DFT results

formula  symmetry  case  theory  mean outward displacement of first-shell atoms from the defect site [angstrom]  maximum change in position of a host atom [angstrom]
Mg₂CdSn₃O₆  Cm, no. 8  point defect Va_{Cd}[0], 48-site supercell  r2SCAN+D3(BJ)  0.060  0.319
Cd₅Se₂Te₃  Imm2, no. 44  point defect Te_{Se}[0], 30-site supercell  HSE06  0.134  0.138